{"compound": "dissociation of adsorbed Al(C2H5)3 into adsorbed Al(C2H5)2 and C2H5 on Al-terminated Al3Ta(110) with 7.2 preadsorbed Cl atoms per nm²", "system": "in-plane cell area 1.4 nm²", "method": "rev-vdW-DF2", "remark": "the barrier may be far too high, as the path may not begin at the reactant's lowest pose; the surface itself rearranges; counts from the reactant's rearranged layer; the top may be too high, as its layer is in a higher form than the reactant's; may include a further rebuilding of the surface", "dTS(Al-C), breaking bond [Å]": 3.10, "ν‡ (magnitude of the imaginary frequency, fixed slab) [1/cm]": 56, "Bader charge on the adsorbate in the transition state (net) [e]": 0.15, "zero-point vibrational energy correction to the forward reaction barrier [eV]": 0.06}
{"compound": "reaction AlH2(EtCp)* → AlH2* + (EtCp)* on Al/Ru-terminated RuAl(110)", "method": "rev-vdW-DF2", "remark": "close to its periodic image, so may depend on the cell's size; the barrier may be too low, as DFT didn't follow the whole path", "dTS(Al-C), breaking bond [Å]": 3.53, "ν‡ (magnitude of the imaginary frequency, fixed slab) [1/cm]": 51, "Bader charge on the adsorbate in the transition state (net) [e]": -0.69, "zero-point vibrational energy correction to the forward reaction barrier [eV]": -0.03}